DFT results

At the HSE06 on r2SCAN geometries level, a Ga atom (bonded to 5 O; 3.56 Å from the defect) at interstitial H (charge -1; as H on metal; nearest metals Ga at 1.5 Å, Ga at 2.7 Å, Ga at 2.9 Å, In at 3.2 Å and Ga at 3.3 Å) in amorphous In-Ga-O with In:Ga = 1:5 (remark: such values missed their lab check; a learned potential made the glass; usually not the lowest form at this charge; includes a lasting rearrangement of the glass) shows a ⁷¹Ga NMR quadrupolar coupling parameter C_Q of -17.9 MHz. According to LAK on r2SCAN geometries, a Ga atom (bonded to 4 O and 1 H; to 4 O without the defect; 1.79 Å from the defect) at an O vacancy holding one H (charge +1; as H on metal; the missing O was bonded to 1 In and 3 Ga; nearest metals Ga at 1.9 Å, Ga at 1.9 Å, Ga at 2.4 Å, In at 2.7 Å and Ga at 3.2 Å) in amorphous In-Ga-O with In:Ga = 1:2 (remark: such values missed their lab check; a learned potential made the glass) has a ⁷¹Ga NMR quadrupolar coupling parameter C_Q of 13.0 MHz. At the r2SCAN meta-GGA level, a Ga atom (bonded to 4 O; 2.66 Å from the defect) (the higher in coupling of 2 such) at an O vacancy with two H 2.7 and 4.2 Å away (charge +2; as one H on metal and a hydroxyl; the missing O was bonded to 3 Ga; the metals nearest to the vacant site are Ga at 2.0 Å, Ga at 2.1 Å, Ga at 2.4 Å, Ga at 2.8 Å and Ga at 3.4 Å) in amorphous Ga-Zn-O with Ga:Zn = 5:1 (remark: such values missed their lab check; a learned potential made the glass) shows a ⁷¹Ga NMR quadrupolar coupling parameter C_Q of 34.3 MHz and an asymmetry parameter η of the electric field gradient tensor of 0.51. At the r2SCAN meta-GGA level, a Ga atom (bonded to 4 O at 1.85 to 1.89 Å) in amorphous InGaZnO_x (In/Ga/Zn molar ratio 2/1/3) (quenched structure 3, no defects) (remark: such values missed their lab check; a learned potential made the glass) shows a ⁷¹Ga NMR quadrupolar coupling parameter C_Q of -16.4 MHz and an asymmetry parameter η of the electric field gradient tensor of 0.55. At the r2SCAN meta-GGA level, a Ga atom (bonded to 5 O; to 4 O without the defect; 2.84 Å from the defect) at an O vacancy (charge +2; the missing O was bonded to 3 Ga; nearest metals Ga at 2.4 Å, Ga at 2.8 Å, Ga at 2.9 Å, Ga at 3.2 Å and Ga at 3.3 Å) in amorphous InGaZnO_x (In/Ga/Zn molar ratio 1/4/1) (remark: such values missed their lab check; a learned potential made the glass; includes a lasting rearrangement of the glass) shows a ⁷¹Ga NMR quadrupolar coupling parameter C_Q of -15.2 MHz and an asymmetry parameter η of the electric field gradient tensor of 0.67. At the r2SCAN meta-GGA level, a Ga atom (bonded to 4 O; 3.62 Å from the defect) at an O vacancy (charge +2; the missing O was bonded to 3 Ga; nearest metals Ga at 1.9 Å, Ga at 1.9 Å, Ga at 2.1 Å, Ga at 3.2 Å and Zn at 3.5 Å) in amorphous Ga-Zn oxide (Ga:Zn = 2:1) (remark: such values missed their lab check; a learned potential made the glass; includes a lasting rearrangement of the glass) shows a ⁷¹Ga NMR quadrupolar coupling parameter C_Q of 36.1 MHz and an asymmetry parameter η of the electric field gradient tensor of 0.54. According to HSE06 on r2SCAN geometries, a Ga atom (bonded to 5 O; 3.76 Å from the defect) at an O vacancy holding one H (charge -1; as H on metal; the missing O was bonded to 1 In, 2 Ga and 1 Zn; nearest metals Zn at 1.6 Å, Ga at 2.0 Å, Ga at 2.1 Å, In at 2.5 Å and Ga at 2.9 Å) in amorphous InGaZnO_x (In/Ga/Zn molar ratio 2/3/1) (remark: such values missed their lab check; a learned potential made the glass; it may ionize in a larger cell; metals trap two of the electrons, and in HSE06 such forms are almost never as stable as charge +1) has a ⁷¹Ga NMR quadrupolar coupling parameter C_Q of -24.0 MHz. At the r2SCAN meta-GGA level, a Ga atom (bonded to 4 O at 1.80 to 1.93 Å) in amorphous InGaZnO_x (In/Ga/Zn molar ratio 1/3/2) (quenched structure 6, no defects) (remark: such values missed their lab check; a learned potential made the glass) shows a ⁷¹Ga NMR quadrupolar coupling parameter C_Q of -20.2 MHz and an asymmetry parameter η of the electric field gradient tensor of 0.54. At the LAK on r2SCAN geometries level, a Ga atom (with a share of the trapped electrons; neighbours O at 1.88, 1.91, 2.04 and 2.12 Å; nearest metal In at 2.75 Å; 2.75 Å from the defect) at interstitial H (charge -1; as a hydroxyl; nearest metals Zn at 2.4 Å, Zn at 2.4 Å, Zn at 2.4 Å, Ga at 2.6 Å and In at 2.7 Å) in amorphous In-Ga-Zn oxide (In:Ga:Zn = 5:1:6) (remark: such values missed their lab check; a learned potential made the glass; it may ionize in a larger cell; metals trap two of the electrons, and in HSE06 such forms are almost never as stable as charge +1; includes a lasting rearrangement of the glass) shows a ⁷¹Ga NMR quadrupolar coupling parameter C_Q of 12.4 MHz and an asymmetry parameter η of the electric field gradient tensor of 0.71. At the HSE06 on r2SCAN geometries level, a Ga atom (bonded to 5 O; to 4 O without the defect; 2.50 Å from the defect) at an O vacancy (charge +2; the missing O was bonded to 2 In and 1 Ga; nearest metals In at 2.0 Å, Ga at 2.1 Å, Ga at 2.5 Å, In at 2.7 Å and Ga at 3.3 Å) in a-InGaZnO4 (cooling rate 3 K/ps) (remark: such values missed their lab check; a learned potential made the glass; the sign means little, as η is near 1) shows a ⁷¹Ga NMR quadrupolar coupling parameter C_Q of 18.1 MHz. According to HSE06 on r2SCAN geometries, a Ga atom (bonded to 5 O; 3.95 Å from the defect) at an O vacancy holding one H (charge +1; as H on metal; the missing O was bonded to 1 Ga and 3 Zn; nearest metals Zn at 2.0 Å, Zn at 2.0 Å, Ga at 2.1 Å, Zn at 2.1 Å and Ga at 3.2 Å) in amorphous Ga-Zn-O with Ga:Zn = 1:1 (remark: such values missed their lab check; a learned potential made the glass) has a ⁷¹Ga NMR quadrupolar coupling parameter C_Q of 11.7 MHz. According to LAK on r2SCAN geometries, a Ga atom (bonded to 5 O; 3.44 Å from the defect) at an O vacancy holding one H (charge -1; as H on metal; the missing O was bonded to 3 Ga; nearest metals Ga at 1.6 Å, Ga at 1.9 Å, Ga at 2.1 Å, Ga at 3.2 Å and Ga at 3.4 Å) in amorphous Ga2O3 (remark: such values missed their lab check; a learned potential made the glass; metals trap two of the electrons) has a ⁷¹Ga NMR quadrupolar coupling parameter C_Q of -18.8 MHz. At the r2SCAN meta-GGA level, a Ga atom (bonded to 4 O; 3.74 Å from the defect) at an O vacancy (charge 0; the missing O was bonded to 2 In and 2 Zn; nearest metals Zn at 1.4 Å, Zn at 1.5 Å, In at 2.4 Å, In at 2.6 Å and Zn at 3.6 Å) in amorphous InGaZnO_x (In/Ga/Zn molar ratio 3/1/1) (remark: such values missed their lab check; a learned potential made the glass) shows a ⁷¹Ga NMR quadrupolar coupling parameter C_Q of 11.0 MHz and an asymmetry parameter η of the electric field gradient tensor of 0.82. At the r2SCAN meta-GGA level, a Ga atom (neighbours O at 1.98, 2.01, 2.03, 2.07 and 2.32 Å; H at 1.59 Å; nearest metal In at 3.20 Å; 1.59 Å from the defect) at interstitial H (charge -1; as H on metal; nearest metals Ga at 1.6 Å, Ga at 2.9 Å, In at 3.0 Å, Zn at 3.5 Å and Ga at 3.5 Å) in amorphous InGaZnO_x (In/Ga/Zn molar ratio 3/2/1) (remark: such values missed their lab check; a learned potential made the glass; usually not the lowest form at this charge; the sign means little, as η is near 1) shows a ⁷¹Ga NMR quadrupolar coupling parameter C_Q of -29.5 MHz and an asymmetry parameter η of the electric field gradient tensor of 0.96. According to r2SCAN meta-GGA, a Ga atom (bonded to 4 O; 3.40 Å from the defect) (the lower in coupling of 2 such) at an O vacancy (charge +2; the missing O was bonded to 1 In, 1 Ga and 1 Zn; nearest metals Ga at 1.9 Å, Zn at 2.1 Å, In at 3.0 Å, In at 3.1 Å and In at 3.4 Å) in amorphous InGaZnO_x (In/Ga/Zn molar ratio 1/2/1) (remark: such values missed their lab check; a learned potential made the glass; the structure isn't a minimum in HSE06; includes a lasting rearrangement of the glass) has a ⁷¹Ga NMR quadrupolar coupling parameter C_Q of -9.7 MHz and an asymmetry parameter η of the electric field gradient tensor of 0.46.